r²SCAN with semicore states gives a Ga atom (bonded to 4 O at 1.82 to 1.90 Å) (the 4th highest in coupling of 4 such) in amorphous gallium-zinc oxide (2:1 Ga:Zn) (defect-free quenched configuration #7) (remark: such values missed their lab check; a learned potential made the glass; the sign means little, as η is near 1) a ⁷¹Ga quadrupole coupling C_Q (eQV_zz/h) of -11.6 MHz. r²SCAN with semicore states gives a Ga atom (bonded to 4 O at 1.80 to 1.85 Å) in amorphous InGaZnO_x (In/Ga/Zn molar ratio 2/3/1) (defect-free quenched configuration #4) (remark: such values missed their lab check; a learned potential made the glass) a ⁷¹Ga quadrupole coupling C_Q (eQV_zz/h) of -10.9 MHz. HSE06 on r²SCAN geometries gives a Ga atom (bonded to 4 O; 3.96 Å from the defect) at an O vacancy holding two H (charge 0; as two H on metals; the missing O was bonded to 3 Ga; nearest metals Ga at 1.8 Å, Ga at 1.9 Å, Ga at 2.0 Å, Ga at 2.8 Å and Ga at 3.2 Å) in amorphous form of Ga<sub>2</sub>O<sub>3</sub> (remark: such values missed their lab check; a learned potential made the glass; the sign means little, as η is near 1) a ⁷¹Ga quadrupole coupling C_Q (eQV_zz/h) of -9.1 MHz. LAK on r²SCAN geometries gives a Ga atom (bonded to 5 O; 3.80 Å from the defect) at interstitial H (charge -1; as H on metal; nearest metals Ga at 1.7 Å, Ga at 1.8 Å, Ga at 2.8 Å, Ga at 3.0 Å and Ga at 3.6 Å) in amorphous gallium-zinc oxide (5:1 Ga:Zn) (remark: such values missed their lab check; a learned potential made the glass; usually not the lowest form at this charge; includes a lasting rearrangement of the glass) a ⁷¹Ga quadrupole coupling C_Q (eQV_zz/h) of 17.9 MHz. HSE06 on r²SCAN geometries predicts that a Ga atom (bonded to 4 O; to 5 O without the defect; 2.48 Å from the defect) at interstitial H (charge -1; as a hydroxyl; nearest metals Ga at 2.5 Å, Zn at 2.5 Å, Ga at 2.5 Å, Ga at 2.5 Å and Ga at 2.7 Å) in amorphous InGaZnO_x (In/Ga/Zn molar ratio 1/4/1) (remark: such values missed their lab check; a learned potential made the glass; metals trap two of the electrons, and in HSE06 such forms are almost never as stable as charge +1; includes a lasting rearrangement of the glass) has a ⁷¹Ga quadrupole coupling C_Q (eQV_zz/h) of -30.3 MHz. LAK on r²SCAN geometries predicts that a Ga atom (bonded to 4 O; 3.78 Å from the defect) at an O vacancy holding one H (charge -1; as H on metal; the missing O was bonded to 1 In, 1 Ga and 1 Zn; nearest metals Ga at 1.7 Å, Zn at 1.7 Å, In at 2.4 Å, Ga at 2.6 Å and In at 2.9 Å) in amorphous form of InGaZnO<sub>4</sub> (remark: such values missed their lab check; a learned potential made the glass; it may ionize in a larger cell; metals trap two of the electrons, and in HSE06 such forms are almost never as stable as charge +1) has a ⁷¹Ga quadrupole coupling C_Q (eQV_zz/h) of 30.9 MHz. LAK on r²SCAN geometries gives a Ga atom (bonded to 4 O; 2.31 Å from the defect) at interstitial H (charge -1; as a hydroxyl; nearest metals Ga at 2.3 Å, Ga at 2.6 Å, In at 2.7 Å, Ga at 2.8 Å and Ga at 3.1 Å) in amorphous indium-gallium oxide (1:5 In:Ga) (remark: such values missed their lab check; a learned potential made the glass; metals trap two of the electrons, and in HSE06 such forms are almost never as stable as charge +1) a ⁷¹Ga quadrupole coupling C_Q (eQV_zz/h) of 16.6 MHz. LAK on r²SCAN geometries gives a Ga atom (bonded to 4 O; 2.93 Å from the defect) (the lower in coupling of 2 such) at an O vacancy holding one H (charge -1; as H on metal; the missing O was bonded to 2 Ga and 1 Zn; nearest metals Ga at 1.4 Å, Ga at 2.1 Å, Zn at 2.6 Å, Ga at 2.9 Å and Ga at 3.1 Å) in amorphous InGaZnO_x (In/Ga/Zn molar ratio 1/2/1) (remark: such values missed their lab check; a learned potential made the glass; it may ionize in a larger cell; metals trap two of the electrons, and in HSE06 such forms are almost never as stable as charge +1) a ⁷¹Ga quadrupole coupling C_Q (eQV_zz/h) of 10.6 MHz. HSE06 on r²SCAN geometries predicts that a Ga atom (bonded to 5 O; 3.96 Å from the defect) at interstitial H (charge -1; as a hydroxyl; nearest metals In at 2.4 Å, Ga at 2.5 Å, In at 2.8 Å, In at 2.8 Å and In at 3.2 Å) in amorphous InGaZnO_x (In/Ga/Zn molar ratio 2/1/1) (remark: such values missed their lab check; a learned potential made the glass; it may ionize in a larger cell; metals trap two of the electrons, and in HSE06 such forms are almost never as stable as charge +1; includes a lasting rearrangement of the glass) has a ⁷¹Ga quadrupole coupling C_Q (eQV_zz/h) of 16.2 MHz. r2SCAN meta-GGA predicts that a Ga atom (bonded to 5 O; 2.66 Å from the defect) at interstitial H (charge -1; as a hydroxyl; nearest metals Zn at 2.4 Å, Zn at 2.5 Å, Ga at 2.6 Å, Ga at 2.7 Å and Zn at 2.7 Å) in amorphous gallium-zinc oxide (1:1 Ga:Zn) (remark: such values missed their lab check; a learned potential made the glass; metals trap two of the electrons; includes a lasting rearrangement of the glass) has a ⁷¹Ga quadrupole coupling C_Q (eQV_zz/h) of 11.9 MHz and a η (EFG) of 0.16. r2SCAN meta-GGA gives a Ga atom (bonded to 4 O; 3.73 Å from the defect) at an O vacancy holding two H (charge 0; as two H on metals; the missing O was bonded to 1 In, 1 Ga and 1 Zn; nearest metals Ga at 1.7 Å, Zn at 2.1 Å, In at 2.2 Å, Zn at 3.4 Å and Ga at 3.5 Å) in amorphous InGaZnO_x (In/Ga/Zn molar ratio 2/1/2) (remark: such values missed their lab check; a learned potential made the glass) a ⁷¹Ga quadrupole coupling C_Q (eQV_zz/h) of 25.1 MHz and a η (EFG) of 0.07. r2SCAN meta-GGA gives a Ga atom (bonded to 4 O; 2.87 Å from the defect) at an O vacancy with one H 2.3 Å away (charge -1; as H on metal; the missing O was bonded to 3 In; the metals nearest to the vacant site are In at 1.5 Å, In at 1.9 Å, In at 2.3 Å, In at 3.1 Å and In at 3.5 Å) in amorphous InGaZnO_x (In/Ga/Zn molar ratio 10/1/1) (remark: such values missed their lab check; a learned potential made the glass; it may ionize in a larger cell; metals trap two of the electrons, and in HSE06 such forms are almost never as stable as charge +1) a ⁷¹Ga quadrupole coupling C_Q (eQV_zz/h) of -10.0 MHz and a η (EFG) of 0.89.